Computed values

We ran optB88-vdW//rev-vdW-DF2 on CH2C(O)CHCCH adsorbed on Al-terminated NiAl(100) (remark: the same calculation in rev-vdW-DF2 missed its lab check) and found that its reaction energy to form it from the gases CH₄, H₂O and H₂ is 3.04 eV.
When H interstitial in amorphous Sn-Zn-O (Sn:Zn = 1:1) (averaged over sites, Fermi level at E_C, chemical potential from ½H₂) is calculated with HSE06 (relaxed in HSE06) (remark: a learned potential made the glass; not checked against measurements; some of its traps are shallow in r2SCAN, and may ionise in a larger cell), the E_form, charge state -1 is 0.34 eV.
We ran r2SCAN+rVV10//rev-vdW-DF2 on CH₃C(CH)CH₂ adsorbed on Al/Cu-terminated θ-CuAl₂(101) (remark: the same calculation in rev-vdW-DF2 missed its lab check) and found that its reaction energy of formation from gaseous CH₄ and gaseous H₂ is 3.88 eV.
When CH₃CH₂CHC on Al-terminated Ni₂Al₃(10-11) is calculated with r2SCAN+rVV10//rev-vdW-DF2 (remark: the same calculation in rev-vdW-DF2 missed its lab check), the reaction energy of formation from gaseous CH₄ and gaseous H₂ is 3.07 eV.
We ran HSE06 hybrid DFT on a Ga-site vacancy close to the interface of SiO₂ on the polar GaN faces (6.0 Å into GaN from interface 1, Ga-face (0001) GaN against SiO₂, site bonded to 4 N, E_F at the GaN VBM, μ_Ga from α-Ga) (remark: one site in one model; not converged with the cell's size; an unsure charge correction; a hybrid's energy for a metal is a doubtful reference; not checked against measurements) and found that its E_form(q = -2) is 10.99 eV and its E_form(q = -3) is 13.17 eV.
When CH₃CHI adsorbed on the (0001) surface of Ru precovered with 3.1 Me-amd per nm² (1.59 nm² cell, Me-amd: N,N'-dimethylacetamidinate) is calculated with r2SCAN+rVV10//rev-vdW-DF2 (remark: the same calculation in rev-vdW-DF2 missed its lab check on clean surfaces), the reaction energy to form it from the gases CH₄, HI and H₂ is 2.58 eV.
When interstitial H near the interface of Al2O3 on cation-terminated In0.5Ga0.5As(001) (5.1 Å into the amorphous Al2O3 from interface 1, the upper cation-terminated (001) face of In0.5Ga0.5As against Al2O3, bonded to 1 O at charge +1, bonded to 2 Al at charge -1, Fermi level at the VBM of In0.5Ga0.5As, against H2 molecules) is calculated with r2SCAN meta-GGA (remark: one site in one model; includes a wider rearrangement of the stack; not checked against measurements), the E_form(q = +1) is -1.44 eV.
We ran HSE06 hybrid DFT on interstitial hydrogen close to the interface between Al₂SiO₅ and GaN(0001) (5.1 Å into the GaN from interface 2, the N face, (000-1), of GaN against Al2SiO5, bonded to 1 N at charge +1, bonded to 3 Ga at charge -1, Fermi level at the VBM of GaN, against H2 molecules) (remark: one site in one model; not checked against measurements) and found that its E_form(q = +1) is -1.41 eV, its E_form(q = 0) is 3.01 eV and its E_form(q = -1) is 4.98 eV.
We ran RPBE//rev-vdW-DF2 on adsorbed Rh(CH₃C(O)CHC(CH₂)O)(C₂H₄)₂ on the (100) surface of rhodium (remark: the same calculation in rev-vdW-DF2 missed its lab check; some starts fell apart, so it may be short-lived) and found that its energy of formation from Rh(s), CH₄(g), H₂O(g) and H₂(g) is 11.22 eV.
When F-doped amorphous In-Ga-O (one F_O, In:Ga = 2:1) (O site, d(O–Ga) = 1.87, 1.89 Å and d(O–In) = 2.41, 2.47 Å in the defect-free cell, E_F = E_CBM, chemical potentials from ½F₂ and ½O₂) is calculated with HSE06 hybrid DFT (remark: a learned potential made the glass; not checked against measurements; one site in one model; includes a lasting rearrangement of the glass), the E_form, charge state +1 is -0.45 eV.
We ran HSE06 hybrid DFT on N-doped amorphous Ga-Zn-O (one N_O, Ga:Zn = 1:2) (avg. of 7 sites, 1 Ga + 3 Zn around the defect anion, E_F = E_CBM, vs. ½N₂ and ½O₂) (remark: a learned potential made the glass; not checked against measurements, and a related check on crystals missed) and found that its E_form, charge state -1 is 3.51 eV.
We ran RPBE//rev-vdW-DF2 on SiH₃ on the Si-terminated (10-12) surface of TaSi₂ precovered with 7.9 Br/nm² (surface cell area 1.53 nm²) (remark: the same calculation in rev-vdW-DF2 missed its lab check on clean surfaces; the surface itself rearranges; an adsorbed state may be short-lived; the layer has a lower arrangement that the search missed; may include a further rebuilding of the surface) and found that its reaction energy of formation from gaseous SiH₄ and gaseous H₂ is 1.34 eV and its E_ads − E_ads(clean surface), positive if weaker is 1.71 eV.
When atomic H adsorbed on Al/Ir-terminated IrAl(110) precovered with 15.6 Ir per nm² (1.02 nm² cell) is calculated with rev-vdW-DF2 (remark: this method missed its lab check on clean surfaces), the formation energy relative to H₂(g) is -0.65 eV and the E_ads − E_ads(clean surface), positive if weaker is -0.03 eV.
When atomic Si adsorbed on Si-terminated tetragonal WSi2(112) precovered with 12.9 O per nm² (1.24 nm² cell) is calculated with r2SCAN+rVV10//rev-vdW-DF2 (remark: the same calculation in rev-vdW-DF2 missed its lab check on clean surfaces; the surface itself rearranges; the layer rearranges into a higher form than its reference, and a lower one may exist; may include a further rebuilding of the surface), the reaction energy of formation from gaseous SiH₄ and gaseous H₂ is 0.66 eV and the E_ads − E_ads(clean surface), positive if weaker is 0.72 eV.
When the SiBrCH₃ adsorbate on a Mo/Si-terminated (110) slab of tetragonal MoSi₂ is calculated with rev-vdW-DF2 (remark: this method missed its lab check; some starts fell apart, so it may be short-lived), the formation energy referenced to gas-phase CH₄, SiH₄, HBr and H₂ is -1.63 eV.
We ran RPBE//rev-vdW-DF2 on Al(CH₃) on Al/Rh-terminated RhAl(110) at an Al(CH₃) precoverage of 5.9 per nm² (surface cell area 1.01 nm²) (remark: the same calculation in rev-vdW-DF2 missed its lab check on clean surfaces) and found that its formation energy (reference species: Al(s), CH₄(g), H₂(g)) is 0.78 eV and its E_ads − E_ads(clean surface), positive if weaker is 1.42 eV.
When HCOO on CH₂CHCH₂-precovered Ir(211) (1.8 CH₂CHCH₂/nm²) (surface cell area 1.09 nm²) is calculated with rev-vdW-DF2 (remark: this method missed its lab check on clean surfaces), the reaction energy to form it from the gases H₂O, CH₄ and H₂ is 0.48 eV and the E_ads − E_ads(clean surface), positive if weaker is 0.06 eV.
When Hf(N(CH3)2)3(NH2)Cp adsorbed on Hf/N-terminated HfN(100) is calculated with r2SCAN+rVV10//rev-vdW-DF2 (remark: the same calculation in rev-vdW-DF2 missed its lab check), the energy of formation from Hf(s), CH₄(g), NH₃(g) and H₂(g) is 5.34 eV.
We ran RPBE on r2SCAN geometries on a neutral osmium vacancy (V_Os) in AlOs in Pm-3m, No. 221 (element-rich limits at μ_i = μ_i(pure element) or where a vacancy formation energy reaches zero, other compounds neglected) (remark: not checked against measurements) and found that its energy of formation at Os-rich chemical potentials is 1.25 eV and its energy of formation at Al-rich chemical potentials is 0.53 eV.
We ran r2SCAN meta-GGA on interstitial H near the interface of amorphous Al2O3 on β-Ga2O3(-201) (4.7 Å into the amorphous Al2O3 from interface 1, bonded to 1 O at charge +1, bonded to 2 Al at charge -1, Fermi level at the VBM of β-Ga2O3, against H2 molecules) (remark: one site in one model; its depth differs with its charge; not checked against measurements) and found that its E_form(q = +1) is -3.05 eV.
We ran r2SCAN meta-GGA on In_Si near the a-SiO₂/a-InGaZnO₄ interface (model 2) (5.7 Å into the amorphous SiO2 from interface 1, at a site bonded to 4 O, Fermi level at the VBM of amorphous InGaZnO4, against tetragonal In and Si) (remark: one site in one model; not checked against measurements) and found that its E_form(q = +1) is 7.87 eV and its E_form(q = -1) is 6.68 eV.
When Co(CO)2 adsorbed on Al/Co-terminated CoAl(110) precovered with 6.6 Al(CH3) per nm² (0.91 nm² cell) is calculated with rev-vdW-DF2 (remark: this method missed its lab check on clean surfaces; the layer rearranges into a higher form than its reference, and a lower one may exist; an adsorbed state may be short-lived), the energy of formation from Co(s), CH₄(g), H₂O(g) and H₂(g) is 2.53 eV.
We ran optB88-vdW//rev-vdW-DF2 on Al(C2H5)2Cp adsorbed on Al-terminated D023-ZrAl3(110) (remark: the same calculation in rev-vdW-DF2 missed its lab check; some starts fell apart, so it may be short-lived) and found that its formation energy (against Al(C2H5)2Cp(g)) is -1.41 eV and its formation energy (reference species: Al(s), CH₄(g), H₂(g)) is 7.00 eV.
We ran HISS on interstitial O near the interface of SiO2 on 4H-SiC(11-20) (7.4 Å into the 4H-SiC from interface 2, bonded to 1 C + 2 Si at charge +2, bonded to 4 Si at charge -2, Fermi level at the VBM of 4H-SiC, against O2 molecules) (remark: one site in one model; not checked against measurements) and found that its E_form(q = +2) is 0.52 eV, its E_form(q = +1) is 0.27 eV, its E_form(q = 0) is 0.91 eV and its E_form(q = -1) is 4.95 eV.